| Formula | Theory | Remark | log10 of the upper limit to the high-pressure-limit rate constant (s⁻¹) at 200 °C | log10 of the upper limit to the high-pressure-limit rate constant (s⁻¹) at 300 °C | log10 of the upper limit to the high-pressure-limit rate constant (s⁻¹) at 400 °C |
|---|---|---|---|---|---|
| gas-phase reaction P(NCO)3 → P(NCO)2 + NCO | a collision-limit estimate on r²SCAN-D4//PBE0-D3(BJ) | not checked against measurements | -18.1 | -11.6 | -7.1 |